At the HSE06 + spin-orbit coupling level, conduction-band electrons in CuInGeSe₄ (I-4) shows a S (600 K, doping 1e+18 cm⁻³) of -371 μV K⁻¹, a S (600 K, doping 1e+19 cm⁻³) of -188 μV K⁻¹ and a S (600 K, doping 1e+20 cm⁻³) of -91 μV K⁻¹.